TaF5 adsorbed on Si0.5Ge0.5(100)-(2×1), with one H on each dimer atom, coverage 0.82 per nm², intact by ωB97M-V//r2SCAN+rVV10 (remark: not checked against measurements; one random arrangement of the alloy; counts from the monomer, though the vapour can be largely dimers) => binding energy to the surface (negative if bound) -0.64 eV
WCl$_{6}$ on 1 ML fcc-site H preadsorbed on Ru(0001), coverage 0.99 per nm², intact by vdW-DF2 (remark: not checked against measurements) => binding energy to the surface (negative if bound) -0.65 eV
N$_{2}$H$_{4}$ on Cl-precovered Mo(110) (8.9 Cl/nm²), 1.12 nm² cell by rev-vdW-DF2 (remark: this method missed its lab check on clean surfaces; the layer rearranges into a higher form than its reference, and a lower one may exist) => ΔE$_{ads}$ (negative for stable adsorption) -0.45 eV, E$_{ads}$ − E$_{ads}$(clean surface), positive if weaker 1.28 eV
atomic F adsorbed on a free monolayer of MoS2, with one top S in 16 missing, coverage 0.72 per nm² by HSE06-D3//r2SCAN+rVV10 (remark: not checked against measurements) => binding energy to the surface (negative if bound) -4.29 eV, adsorption energy relative to ½ F$_{2}$ -3.52 eV
SiCl$_{4}$ on unpassivated CoSi$_{2}$(111), Si-Co-Si trilayer-terminated, coverage 0.91 per nm², intact by r2SCAN+rVV10 (remark: not checked against measurements; at best metastable, as a reacted form is lower in r2SCAN+rVV10) => binding energy to the surface (negative if bound) -0.41 eV
SiHCl$_{3}$ adsorbate on a fluorinated wurtzite-type ZnO(10$\bar{1}$0) slab, 11.9 F atoms/nm², coverage 0.75 per nm², intact by ωB97M-V//r2SCAN+rVV10 (remark: not checked against measurements; the surface is metastable, as it has a lower form; at best metastable, as a reacted form is lower in r2SCAN+rVV10) => binding energy to the surface (negative if bound) -0.54 eV
GeH$_{4}$ on mono-Cl-terminated Si(100)-(2×1), both dimer atoms carrying one Cl each, coverage 0.85 per nm², intact by RPBE-D3//r2SCAN+rVV10 (remark: not checked against measurements) => binding energy to the surface (negative if bound) -0.15 eV
Ta(NtBu)(NEt2)3 adsorbed on hydroxylated anatase TiO2(001), with 4.7 terminal OH per nm², coverage 0.39 per nm², intact by RPBE-D3//r2SCAN+rVV10 (remark: not checked against measurements; the real surface's reconstruction is left out; at best metastable, as a reacted form is lower in r2SCAN+rVV10) => binding energy to the surface (negative if bound) -1.48 eV
3-hexyne adsorbed on amorphous SiO2 with 2.1 OSiMe3 and 2.1 OH per nm², coverage 0.69 per nm², intact by r2SCAN+rVV10 (remark: not checked against measurements; distant slab atoms move, so it may depend on the cell's size; one small patch, and a learned potential made the glass; the surface is metastable, as it has a lower form; at best metastable, as a reacted form is lower in r2SCAN+rVV10) => binding energy to the surface (negative if bound) -0.67 eV
HfF$_{4}$ on amorphous HfO$_{2}$ with 6.7 OH/nm², coverage 0.84 per nm², intact by HSE06-D3//r2SCAN+rVV10 (remark: not checked against measurements; one small patch, and a learned potential made the glass) => binding energy to the surface (negative if bound) -3.16 eV
bis(N,N'-diisopropylacetamidinato)cobalt adsorbed on hydroxylated α-Al2O3(0001), with 15.3 bridging OH per nm², coverage 0.73 per nm², intact by r2SCAN+rVV10 (remark: not checked against measurements) => binding energy to the surface (negative if bound) -1.28 eV
TaCl$_{5}$/NH-terminated TiN(111), NH filling the next N layer, coverage 1.08 per nm², intact by vdW-DF2 (remark: not checked against measurements; an idealized termination) => binding energy to the surface (negative if bound) -0.96 eV
N$_{2}$O/W(110) adsorption system by RPBE//rev-vdW-DF2 (remark: the same calculation in rev-vdW-DF2 missed its lab check; some starts fell apart, so it may be short-lived) => ΔE$_{ads}$ (negative for stable adsorption) -0.27 eV, energy of formation from NH$_{3}$(g), H$_{2}$O(g) and H$_{2}$(g) 4.10 eV
AlH(CH3)2 adsorbed on Al-terminated Al3Ta(110) by optB88-vdW//rev-vdW-DF2 (remark: the same calculation in rev-vdW-DF2 missed its lab check) => ΔE$_{ads}$ (negative for stable adsorption) -1.65 eV, formation energy w.r.t. Al(s) + CH$_{4}$(g) + H$_{2}$(g) -0.04 eV
OH adsorbed on GaN(0001), with NH2 on three in four of the top Ga atoms and NH3 on the rest, coverage 0.95 per nm², intact by ωB97M-V//r2SCAN+rVV10 (remark: not checked against measurements; the slab has an unscreened polarization field; at best metastable, as a reacted form is lower in r2SCAN+rVV10) => binding energy to the surface (negative if bound) -0.29 eV
Al(N(CH3)2)2(EtCp) adsorbed on Al/Ir-terminated IrAl(110) by rev-vdW-DF2 (remark: this method missed its lab check) => ΔE$_{ads}$ (negative for stable adsorption) -3.60 eV, formation energy w.r.t. Al(s) + CH$_{4}$(g) + NH$_{3}$(g) + H$_{2}$(g) 6.72 eV
atomic Cl coadsorbed with 23.4 preadsorbed Si atoms per nm² on Rh(211), 1.07 nm² cell by r2SCAN+rVV10//rev-vdW-DF2 (remark: the same calculation in rev-vdW-DF2 missed its lab check on clean surfaces; the surface itself rearranges; the layer rearranges into a lower form than its reference; an adsorbed state may be short-lived; the layer has a lower arrangement that the search missed; the slab's lower magnetic state isn't used) => ΔE$_{ads}$ (negative for stable adsorption) -3.37 eV, E$_{ads}$ − E$_{ads}$(clean surface), positive if weaker 0.67 eV
WF$_{6}$ on hydroxylated monoclinic ZrO$_{2}$($\bar{1}$11) with 4.5 bridging OH per nm², coverage 0.75 per nm², intact by RPA@PBEsol//r2SCAN+rVV10 (remark: not checked against measurements; a bond of the surface opens) => binding energy to the surface (negative if bound) -2.62 eV
cyclo[CH2CH2CH2CHCH] adsorbed on Si-terminated PtSi(011) (axes b < a < c) by r2SCAN+rVV10//rev-vdW-DF2 (remark: the same calculation in rev-vdW-DF2 missed its lab check) => ΔE$_{ads}$ (negative for stable adsorption) -2.18 eV, formation energy ΔE$_{f}$ with respect to gaseous CH$_{4}$ and H$_{2}$ 3.25 eV
imidazole adsorbed on 4H-SiC(0001), with one OH on each top Si atom, coverage 1.02 per nm², intact by RPBE-D3//r2SCAN+rVV10 (remark: not checked against measurements; an idealized termination) => binding energy to the surface (negative if bound) -0.40 eV
AlMe2(OiPr) adsorbed on AlN(0001), with NH2 on three in four of the top Al atoms and NH3 on the rest, coverage 1.00 per nm², intact by rev-vdW-DF2//r2SCAN+rVV10 (remark: not checked against measurements; the slab has an unscreened polarization field; counts from the monomer, though the vapour can be largely dimers) => binding energy to the surface (negative if bound) -1.30 eV
MoO$_{2}$Cl$_{2}$(ads) on Si-terminated t-MoSi$_{2}$(112) (Cl precoverage = 4.8 nm⁻²), 1.24 nm² cell by optB88-vdW//rev-vdW-DF2 (remark: the same calculation in rev-vdW-DF2 missed its lab check on clean surfaces; the surface itself rearranges; the layer rearranges into a higher form than its reference, and a lower one may exist) => ΔE$_{ads}$ (negative for stable adsorption) -1.62 eV
H2O adsorbed on N-terminated ε-TaN(10-11) by r2SCAN+rVV10//rev-vdW-DF2 (remark: the same calculation in rev-vdW-DF2 missed its lab check) => ΔE$_{ads}$ (negative for stable adsorption) -1.46 eV
SiH2I2 adsorbed on Ge(100)-(2×1), with one Cl on each dimer atom, coverage 0.78 per nm², intact by ωB97M-V//r2SCAN+rVV10 (remark: not checked against measurements; at best metastable, as a reacted form is lower in r2SCAN+rVV10) => binding energy to the surface (negative if bound) -0.38 eV
NbCl$_{5}$ adsorbed on the Si-terminated NbSi$_{2}$(10$\bar{1}$2) surface by RPBE//rev-vdW-DF2 (remark: the same calculation in rev-vdW-DF2 missed its lab check) => ΔE$_{ads}$ (negative for stable adsorption) -0.85 eV, formation energy w.r.t. Nb(s) + HCl(g) + H$_{2}$(g) -4.14 eV
atomic chlorine on the bare Pt(111) surface, coverage 0.94 per nm² by rev-vdW-DF2 (remark: the same calculation in r2SCAN+rVV10 missed its lab check) => binding energy to the surface (negative if bound) -2.87 eV, adsorption energy relative to ½ Cl$_{2}$ -1.45 eV
SiCl$_{4}$ adspecies on the Si termination of tetragonal WSi$_{2}$(112) by optB88-vdW//rev-vdW-DF2 (remark: the same calculation in rev-vdW-DF2 missed its lab check) => ΔE$_{ads}$ (negative for stable adsorption) -0.52 eV, energy of formation from HCl(g), SiH$_{4}$(g) and H$_{2}$(g) -3.78 eV
Zr(NMe2)4 adsorbed on bare bixbyite Y2O3(111), coverage 0.52 per nm², intact by ωB97M-V//r2SCAN+rVV10 (remark: not checked against measurements) => binding energy to the surface (negative if bound) -3.55 eV
clean GaAs(110) with adsorbed HF, coverage 0.74 per nm², intact by RPBE-D3//r2SCAN+rVV10 (remark: the same calculation in r2SCAN+rVV10 missed its lab check) => binding energy to the surface (negative if bound) -0.38 eV
Ti(C5Me5)(OMe)3 adsorbed on bare C54-TiSi2(001), coverage 0.64 per nm², intact by r2SCAN+rVV10 (remark: not checked against measurements; partly dissociated, with a bond stretched by over 18%; the thin slab distorts; the surface is metastable, as it has a lower form) => binding energy to the surface (negative if bound) -3.34 eV
CN adsorbed on bare Cu(111), coverage 1.14 per nm², intact by vdW-DF2 (remark: the same calculation in r2SCAN+rVV10 missed its lab check) => binding energy to the surface (negative if bound) -3.27 eV
SiMe3(NMe2) adsorbed on hydroxylated β-Ga2O3(010), with 5.8 terminal OH and 5.8 bridging OH per nm², coverage 0.73 per nm², intact by rev-vdW-DF2//r2SCAN+rVV10 (remark: not checked against measurements) => binding energy to the surface (negative if bound) -0.88 eV